Simulation summary

HSE06 with spin–orbit coupling predicts that holes in Cu2ZnGeTe2S2 (C2) has a Seebeck coefficient at 900 K (doping 1e+18 per cm³) of 556 μV/K, a Seebeck coefficient at 900 K (doping 1e+19 per cm³) of 488 μV/K, a Seebeck coefficient at 900 K (doping 1e+20 per cm³) of 299 μV/K and a Seebeck coefficient at 900 K (doping 1e+21 per cm³) of 143 μV/K. HSE06 with spin–orbit coupling predicts that free carriers (electrons) in CaIrO3-type sodium magnesium trifluoride has a Seebeck coefficient at 900 K (doping 1e+18 per cm³) of -557 μV/K, a Seebeck coefficient at 900 K (doping 1e+19 per cm³) of -360 μV/K and a Seebeck coefficient at 900 K (doping 1e+20 per cm³) of -174 μV/K. r2SCAN with spin–orbit coupling predicts that hole carriers in ordered Mg₀.₅Hg₀.₅SnAs₂ (I-4) (remark: The undoped crystal's own electrons and holes change the coefficient by 10 μV/K or more up to 10¹⁸ per cm³ at 300 K, up to 10¹⁹ at 600 K and up to 10²⁰ at 900 K, and the second set's often at heavier doping and lower temperature too. Those values, of which some even have their sign reversed, hang on the gap, and on giving electrons and holes the same relaxation time. r2SCAN usually makes a gap too narrow. HSE06 gives these bands a gap of 0.41 eV) has a Seebeck coefficient at 900 K (doping 1e+18 per cm³) of -66 μV/K, a Seebeck coefficient at 900 K (doping 1e+19 per cm³) of 86 μV/K, a Seebeck coefficient at 900 K (doping 1e+20 per cm³) of 255 μV/K and a Seebeck coefficient at 900 K (doping 1e+21 per cm³) of 118 μV/K. r2SCAN with spin–orbit coupling predicts that free carriers (electrons) in simmonsite Na₂LiAlF₆ has a Seebeck coefficient at 900 K (doping 1e+18 per cm³) of -568 μV/K, a Seebeck coefficient at 900 K (doping 1e+19 per cm³) of -371 μV/K and a Seebeck coefficient at 900 K (doping 1e+20 per cm³) of -184 μV/K. r2SCAN with spin–orbit coupling gives free carriers (electrons) in Ba₄B₂ON₄ (Cmce) a Seebeck coefficient at 900 K (doping 1e+18 per cm³) of -736 μV/K, a Seebeck coefficient at 900 K (doping 1e+19 per cm³) of -537 μV/K, a Seebeck coefficient at 900 K (doping 1e+20 per cm³) of -339 μV/K and a Seebeck coefficient at 900 K (doping 1e+21 per cm³) of -147 μV/K. HSE06 with spin–orbit coupling predicts that electrons in La2GeWO8 (I-4) has a Seebeck coefficient at 900 K (doping 1e+18 per cm³) of -761 μV/K, a Seebeck coefficient at 900 K (doping 1e+19 per cm³) of -563 μV/K, a Seebeck coefficient at 900 K (doping 1e+20 per cm³) of -364 μV/K and a Seebeck coefficient at 900 K (doping 1e+21 per cm³) of -169 μV/K. r2SCAN with spin–orbit coupling predicts that free carriers (electrons) in NaI·2H₂O (P-1) has a Seebeck coefficient at 900 K (doping 1e+18 per cm³) of -517 μV/K, a Seebeck coefficient at 900 K (doping 1e+19 per cm³) of -321 μV/K and a Seebeck coefficient at 900 K (doping 1e+20 per cm³) of -143 μV/K. r2SCAN with spin–orbit coupling predicts that hole carriers in ilmenite lithium metaniobate has a Seebeck coefficient at 900 K (doping 1e+18 per cm³) of 874 μV/K, a Seebeck coefficient at 900 K (doping 1e+19 per cm³) of 676 μV/K, a Seebeck coefficient at 900 K (doping 1e+20 per cm³) of 478 μV/K and a Seebeck coefficient at 900 K (doping 1e+21 per cm³) of 281 μV/K. HSE06 with spin–orbit coupling gives holes in trigonal Se (P3121) a Seebeck coefficient at 900 K (doping 1e+18 per cm³) of 720 μV/K, a Seebeck coefficient at 900 K (doping 1e+19 per cm³) of 522 μV/K, a Seebeck coefficient at 900 K (doping 1e+20 per cm³) of 323 μV/K and a Seebeck coefficient at 900 K (doping 1e+21 per cm³) of 129 μV/K. HSE06 with spin–orbit coupling predicts that electrons in Ba3Lu2O6 (I4/mmm) has a Seebeck coefficient at 900 K (doping 1e+18 per cm³) of -639 μV/K, a Seebeck coefficient at 900 K (doping 1e+19 per cm³) of -440 μV/K, a Seebeck coefficient at 900 K (doping 1e+20 per cm³) of -242 μV/K and a Seebeck coefficient at 900 K (doping 1e+21 per cm³) of -66 μV/K. r2SCAN with spin–orbit coupling gives electrons in Cu4In3AlSe8 (P1) (remark: The undoped crystal's own electrons and holes change the coefficient by 10 μV/K or more up to 10¹⁸ per cm³ at 600 K and up to 10¹⁹ at 900 K, and the second set's often at heavier doping and lower temperature too. Those values hang on the gap, and on giving electrons and holes the same relaxation time. r2SCAN usually makes a gap too narrow. HSE06 gives these bands a gap of 1.01 eV) a Seebeck coefficient at 900 K (doping 1e+18 per cm³) of -149 μV/K and a Seebeck coefficient at 900 K (doping 1e+19 per cm³) of -142 μV/K. r2SCAN with spin–orbit coupling gives hole carriers in LiIrSn₄ (I4/mcm) (remark: The undoped crystal's own electrons and holes change the coefficient by 10 μV/K or more up to 10²¹ per cm³ at 300 K, up to 10²¹ at 600 K and up to 10²¹ at 900 K, and the second set's often at heavier doping and lower temperature too. Those values, of which some even have their sign reversed, hang on the overlap, and on giving electrons and holes the same relaxation time. HSE06 gives these bands no gap) a Seebeck coefficient at 900 K (doping 1e+18 per cm³) of -14 μV/K, a Seebeck coefficient at 900 K (doping 1e+19 per cm³) of -13 μV/K, a Seebeck coefficient at 900 K (doping 1e+20 per cm³) of -10 μV/K and a Seebeck coefficient at 900 K (doping 1e+21 per cm³) of 23 μV/K.